With r²SCAN ΔSCF on r²SCAN+rVV10 geometries, we obtain for a Br atom (bonded to O of the surface) of reacted Br2 (split into Br (on Hf) and Br (on O)) on bare monoclinic-phase HfO2 (-111) substrate (coverage = 0.76/nm2) (remark: not checked against measurements; other products may be lower) an initial-state part of the Br 3d5/2 XPS chemical shift relative to bromine bonded to one neighboring bromine in Br2 vapor of 0.15 eV.
Calculations on a substitutional platinum impurity complexed with a lithium interstitial (Pt_Si–Li_i) in diamond cubic silicon (charge 0, spin 1/2, about C1 symmetry, nucleus: Si with 1 Pt at 2.35 Å, 3 Si at 2.35 to 2.39 Å and 1 Li at 2.66 Å, 2.35 Å from the atom with the most spin) with DD-PBE0 on HSE06 geometries (remark: the ground state is unsure; the isotropic part lacks core polarization) yield an isotropic ²⁹Si hyperfine parameter A_iso of -54.7 MHz and a silicon-29 dipolar hyperfine coupling constant (A∥ − A_iso)/2 of -13.3 MHz.
With HSE06, we obtain for a calcium substitutional on germanium (Ca_Ge) in cristobalite-like germanium diselenide (space group I-42d) (remark: a further charge may be stable) a highest stable charge q of 0.00 e and a lowest stable charge state q of -2 e.
Calculations on Sb migration by the vacancy mechanism in Ru (space group P63/mmc) (on Ru's site, paired with a vacancy of Ru) with r2SCAN (remark: not checked against measurements) yield an in-plane migration barrier, (001) plane of 2.52 eV, an upper-bound activation energy for migration in three dimensions of 2.54 eV, a maximum saddle-point energy of the dopant-moving jumps, with the lowest dopant–vacancy pair as zero of 0.91 eV and a solute–vacancy binding enthalpy at 0 K (positive when the pair is bound) of 0.69 eV.
With r2SCAN, we obtain for Au on Ga's site in beta-Ga2O3 (space group C2/m) (on the Ga site with 6 O neighbours at a mean 2.00 Å, net spin 0 μB at charge +2 and 1 μB at charge +1) (remark: the host also self-traps holes; such barriers missed their lab check, and real ones can be far lower) a hole capture barrier E_b (classical, CCD, initial charge state q = +1) of 0.04 eV and a non-radiative hole-capture barrier by Marcus theory, starting from charge state +1 of 0.04 eV.
Calculations on [TaO(C6H5O7)(OH)2]²⁻(aq) (octahedral, singlet, ligand bound by 1 alcohol O and 2 carboxyl O, protonated at carboxyl O; ligand, in any protonation state: citrate) with B3LYP-D4/C-PCM with 12 explicit outer waters yield a mean Ta–O(alcohol) bond length of 2.036 Å, an average distance from tantalum to the coordinated carboxyl oxygen of 2.208 Å, an average tantalum–oxo bond length of 1.806 Å, a d_avg(Ta–OH) of 1.963 Å, a count of donated hydrogen bonds to outer-sphere water of 1 and a no. of H-bonds accepted from outer H₂O of 9.
With transition-state theory with Eckart tunneling on ωB97M-V//ωB97X-D3(BJ), we obtain for the gas-phase silylation Ir(acac)(cod) + SiH2Cl2 → Ir(SiHCl2)(cod) + Hacac (Hacac: acetylacetone (enol), acac: acetylacetonate, cod: 1,5-cyclooctadiene) (remark: not checked against measurements) a log₁₀ of the rate coefficient in cm³ molecule⁻¹ s⁻¹ at 100 °C in the high-pressure limit of -22.5, a log₁₀ of the rate coefficient in cm³ molecule⁻¹ s⁻¹ at 200 °C in the high-pressure limit of -19.9, a log₁₀ of the rate coefficient in cm³ molecule⁻¹ s⁻¹ at 300 °C in the high-pressure limit of -19.0 and a log₁₀ of the rate coefficient in cm³ molecule⁻¹ s⁻¹ at 400 °C in the high-pressure limit of -18.4.
Calculations on the product complex of the gas-phase ligand exchange PtH3F3 + AlH3 → PtH4F2 + AlH2F (triplet) with ωB97X-D3(BJ) yield a F···Al separation in the shorter of the additional bonds joining the reactants of 1.77 Å, a F–Al Mayer bond order (shorter extra bond linking the reactants) of 0.72, a F–Al bond length for the longer additional bond between the two reactants of 1.79 Å, a Mayer BO (F-Al, longer additional reactant–reactant bond) of 0.69, a sum of Hirshfeld charges on the atoms of the first reactant of -0.34 e and a spin density summed over the first reactant's atoms of 0.80.
Calculations on an O atom (bonded to 1 In and 2 Zn; 3.69 Å from the defect) at an O vacancy with one H 3.2 Å away (charge -1; as H on metal; the missing O was bonded to 2 In, 1 Ga and 1 Zn; the metals nearest to the vacant site are Ga at 1.5 Å, In at 1.9 Å, In at 2.1 Å, Ga at 3.7 Å and In at 3.8 Å) in amorphous In-Ga-Zn-O (In:Ga:Zn = 4:1:1) with r2SCAN (remark: such values missed their lab check; a learned potential made the glass; it may ionize in a larger cell; metals trap two of the electrons, and in HSE06 such forms are almost never as stable as charge +1; includes a lasting rearrangement of the glass) yield a nuclear quadrupole coupling constant C_Q of ¹⁷O of 4.69 MHz and an electric-field-gradient (EFG) asymmetry η of 0.18.
With G0W0@ωB97X-D3(BJ)//ωB97X-D3(BJ), we obtain for gaseous AlMe2(OCH2CF3) (name: dimethyl(2,2,2-trifluoroethoxo)aluminium) (remark: not checked against measurements) a binding energy of occupied level 8, counted from the highest, with levels of like energy grouped of 15.3 eV, a binding energy of occupied level 9, counted from the highest, with levels of like energy grouped of 15.6 eV, a binding energy of occupied level 10, counted from the highest, with levels of like energy grouped of 16.2 eV, a binding energy of occupied level 11, counted from the highest, with levels of like energy grouped of 16.8 eV, a binding energy of occupied level 12, counted from the highest, with levels of like energy grouped of 17.1 eV and a binding energy of occupied level 13, counted from the highest, with levels of like energy grouped of 19.0 eV.
Calculations on a Ge vacancy defect near the (001) Ge/SiO2 interface (7.7 Å from interface 1 into the Ge, bonded to 4 Ge atoms) with HSE06 (remark: one site in one model; one charge is only metastable; not converged with the cell's size; this method missed its lab check) yield a defect level for the vertical transition from charge 0 to -1, measured from the germanium valence band edge of 0.06 eV, an E_relax after vertical transition (0 → -1) of 0.09 eV, a defect level for the vertical transition from charge -1 to 0, measured from the germanium valence band edge of -0.11 eV, an E_relax after vertical transition (-1 → 0) of 0.08 eV and an offset ΔQ of the potential energy minima in the configuration coordinate diagram, 0/-1 of 2.3 amu^½ Å.
With r²SCAN+rVV10//rev-vdW-DF2, we obtain for NH3* + I* → NH2* + HI* on the Si-terminated HfSi(210) surface (b < c < a) (remark: not checked against measurements) a reaction energy E_rxn, non-interacting separate adsorbates of 1.69 eV.
Calculations on an In atom (with a share of the trapped electrons; neighbours O at 2.06, 2.11, 2.20 and 2.21 Å; nearest metal Zn at 3.06 Å; 2.06 Å from the defect) at an O vacancy (charge 0; the missing O was bonded to 3 In and 1 Zn; nearest metals In at 2.1 Å, Zn at 2.1 Å, In at 2.1 Å, In at 2.4 Å and In at 3.8 Å) in amorphous In-Zn oxide (In:Zn = 5:1) with LAK on r²SCAN geometries (remark: such values missed their lab check, which had only other elements; a learned potential made the glass; it may ionize in a larger cell) yield a ¹¹⁵In quadrupolar coupling constant C_Q of 155 MHz and an electric-field-gradient (EFG) asymmetry η of 0.73.
With r2SCAN, we obtain for an O atom (bonded to 2 In and 1 Ga; to 3 In and 1 Ga without the defect; 3.95 Å from the defect) at interstitial H (charge -1; as a hydroxyl; nearest metals In at 2.5 Å, In at 2.6 Å, In at 2.8 Å, In at 3.0 Å and In at 3.3 Å) in amorphous In-Ga-O with In:Ga = 3:1 (remark: not checked against measurements; a learned potential made the glass; it may ionize in a larger cell; metals trap two of the electrons, and in HSE06 such forms are almost never as stable as charge +1; without the cell's charged background, about 0.2 eV higher per unit of positive charge; with the core hole its sign may differ) an initial-state ΔBE(O 1s) vs. the O mean in the defect-free film of -0.39 eV and a change in the atom's initial-state O 1s binding energy on introducing the defect of -0.58 eV.
Calculations on Pbcn-phase Hf0.5Zr0.5O2 with Mg and Ta substituting 6.25% and 12.5% of the cations, respectively (no applied stress, one SQS realization with cell contents Hf13Zr13Ta4Mg2O64) with r²SCAN+rVV10 yield a CN_eff(Mg) of 5.9, a mean bond length around Mg of 2.096 Å, a CN_eff(O) of 2.8 and a mean bond length around O of 2.068 Å.
With PBEsol on HSE06 geometries, we obtain for a lanthanum substitutional on zirconium (La_Zr) in zircon (ZrSiO4) (charge +1, spin 1, about C1 symmetry, nucleus: Si with 4 O at 1.60 to 1.65 Å, 1.65 Å from the atom with the most spin) (remark: the defect's images may have set the spin's place; the isotropic part lacks core polarization) an isotropic ²⁹Si hyperfine parameter A_iso of 9.79 MHz and a silicon-29 dipolar hyperfine coupling constant (A∥ − A_iso)/2 of -0.39 MHz.
With harmonic transition-state theory on r²SCAN+rVV10//rev-vdW-DF2, we obtain for Mo(C6H6)2(a) → Mo(C6H6)(a) + C6H6(a) on Mo(321) precovered with 6.6 × 10¹⁴ CO/cm² (simulation cell of 1.67 nm² in the surface plane) (remark: the same calculation in rev-vdW-DF2 missed its lab check on clean surfaces' barriers; a bond is so stretched that an adsorbate may be little more than its pieces; the saddle has no imaginary mode on a rigid slab; a lower path may have been missed; may be too fast, as any rise to the separated fragments isn't counted) a log10 of the forward rate coefficient in s⁻¹ at 200 °C of 6.5, a log10 of the forward rate coefficient in s⁻¹ at 300 °C of 7.6 and a log10 of the forward rate coefficient in s⁻¹ at 400 °C of 8.4.
Calculations on MgZnO2 (Pmc21) with Hf on 6.25% of the Zn sites (1.3×10²¹ cm⁻³) (ordered alloy, periodic array of neutral dopants, at the undoped r2SCAN lattice, no spin-orbit coupling) with r2SCAN (remark: not checked against measurements; one dopant per cell can't show mixed charge states) yield a number of free carriers per dopant atom in the host bands of 0.00.
Calculations on a periodic (111) heterostructure of alternating BaTiO3 and BaZrO3 perovskite layers (2 + 2 cation layers per period, relaxed at zero stress, P1) with PBEsol (remark: not checked against measurements) yield a lowest zone-centre optical mode frequency (40-atom cell, LO–TO splitting neglected) of 43 1/cm and a frequency of the hardest optical Γ mode in the 40-atom cell with no LO-TO correction of 802 1/cm.
Calculations on the band of the antisymmetric N-H stretch of NH2 bonded to Hf (the lower in wavenumber of 2 such; one mode per cell) at the reacting site after the step N-HfCl2(NH2)* + NH3 → N-HfCl(NH2)2* + HCl (earlier: HfCl4 binds at N-H and loses Cl as HCl, then NH3 replaces the grafted group's Cl with NH2, releasing HCl) on β-Si3N4(0001) surface terminated with 6.0 NH2 and 6.0 NH per nm² (lateral cell size 1.5 nm²) with PBEsol (remark: not checked against measurements; the product may have lower forms; rough, from few k-points) yield an infrared band strength per cell, summed over the two in-plane axes of 1.8 km/mol.
Calculations on Ca on Al's site next to interstitial Cu in alpha-Al2O3 (space group R-3c) (charge -1, spin 1/2, about C3 symmetry, nucleus: O with 4 Al at 1.85 to 1.99 Å, 3.45 Å from the atom with the most spin, mean of 3 alike) with HSE06 (remark: this charge is never the stable one) yield a ¹⁷O principal hyperfine coupling constant (smallest in magnitude) of -5.61 MHz, a principal component of A(¹⁷O) with the second-largest magnitude of -5.63 MHz, a ¹⁷O HFC principal value A_ii (greatest in magnitude) of -6.95 MHz and a core spin-polarisation contribution to A_iso(¹⁷O) of -0.01 MHz.
Calculations on a free-standing ZrO2 slab (parent phase: monoclinic P21/c, orientation: (001), cation layers: 6) (Zn-doped on Zr sites in a 2×1 cell, 1 Zn and 1 O vacancy per 54 Å² cell, bare, dopants in the outermost cation layer) with LDA on r²SCAN+rVV10 geometries (remark: the same calculation in r2SCAN+rVV10 missed its lab check; the doped film is only metastable with the dopants in the middle) yield a segregation energy relative to the film centre, negative if favourable of -1.769 eV per Zn.
With r²SCAN ΔSCF on r²SCAN+rVV10 geometries, we obtain for a surface Ge atom (bonded to 3 Ge, and to O of the adsorbate; 3.3 Å below the adsorbate-free surface's top heavy atom) beside reacted O3 (split into 2 × O (on Si) and O (on Ge and Si)) on Si0.5Ge0.5(100)-(2×1), with one Cl on each dimer atom (coverage 0.82 per nm²) (remark: one random arrangement of the alloy; a 3p hole stands in for the 3d one; other products may be lower) a Ge 3d5/2 core-level binding energy (CLBE, from the surface's pre-adsorption vacuum level, aligned to one measured peak) of 35.50 eV, a XPS chemical shift of Ge 3d5/2 from the substrate component of 0.52 eV, an initial-state contribution to the Ge 3d5/2 core-level shift relative to the substrate peak of 0.30 eV and a relaxation contribution to the Ge 3d5/2 chemical shift with respect to the substrate peak of 0.22 eV.
With PBEsol, we obtain for substitutional Al on a Mo site at the tetragonal MoSi2(110)/β-Si3N4(0001) coincidence interface (areal solute density 1/0.53 nm⁻², commensurate 3:1 surface cells, θ = 29.9°, ε(Si3N4) = 3.1%, 2.8%) (remark: the same calculation in r2SCAN missed its lab check; an idealized interface, with no sites tried inside the Si3N4; the fracture surfaces are metastable; holds only for this coverage, as the guest rebuilds the face; includes a transfer of charge that parted faces wouldn't have) a ΔW_sep per solute atom (Rice-Wang), solute on the Si3N4 fracture surface, negative for embrittlement of -1.16 eV.